Calculated properties

HfO2 in Pca21, C on O's site next to Ta on Hf's site, charge 0, spin 1/2, on the O site with 3 Hf at a mean 2.10 Å, about C1 symmetry, nucleus: O with 4 Hf at 2.13 to 2.25 Å, 2.83 Å from the atom with the most spin
functional: DD-PBE0 on HSE06 geometries
remark: this charge is never the stable one; the electron may be partly the host's own
isotropic hyperfine parameter a for ¹⁷O: -10.7 MHz
electron–nuclear dipolar coupling constant T for ¹⁷O (A∥ = A_iso + 2T): -3.53 MHz
¹⁷O quadrupole coupling constant: -1.28 MHz
Voronoi atomic spin population ρ: 0.025 electrons

θ-alumina, Al vacancy adjacent to a Hf-on-Al substitution, charge +1, spin 3/2, on the Al site with 4 O at a mean 1.77 Å and the Al site with 4 O at a mean 1.77 Å, about Cs symmetry, nucleus: O with 3 Al at 1.77 to 1.97 Å, 3.81 Å from the atom with the most spin
functional: DD-PBE0 on HSE06 geometries
remark: the ground state is unsure
isotropic hyperfine parameter a for ¹⁷O: -17.6 MHz
electron–nuclear dipolar coupling constant T for ¹⁷O (A∥ = A_iso + 2T): -11.1 MHz
¹⁷O quadrupole coupling constant: 0.46 MHz
Voronoi atomic spin population ρ: 0.187 electrons

baddeleyite (zirconia), Cr-on-Zr substitution, charge +1, spin 1/2, about C1 symmetry, nucleus: O with 1 Cr at 2.04 Å and 3 Zr at 2.19 to 2.34 Å, 2.04 Å from the atom with the most spin
functional: r2SCAN on HSE06 geometries
remark: in a test radical the isotropic part was over 25% off the all-electron value
isotropic hyperfine parameter a for ¹⁷O: -1.20 MHz
electron–nuclear dipolar coupling constant T for ¹⁷O (A∥ = A_iso + 2T): 3.40 MHz